Zr substituting for Rh at the Σ5 (310)[001] symmetric tilt grain boundary in RhAl with the CsCl structure, Γ = 1/0.84 atoms/nm² by RPBE (remark: not checked against measurements) → minimum segregation energy over all sites, relative to a substitutional site in bulk RhAl (negative if bound) -2.36 eV
RhAl(110)/O-terminated α-quartz SiO$_{2}$(0001) coincidence interface with P substituted on Rh sites, solute on the most open Rh site, one per 1.25 nm², 10:6 cell match, 0° rotation, SiO$_{2}$ strain 0.9% and -1.1% by r2SCAN meta-GGA (remark: not checked against measurements; an idealized interface, with no sites tried inside the SiO2; the partner has distorted) → segregation energy relative to a substitutional site in bulk RhAl (negative = favorable segregation) -6.40 eV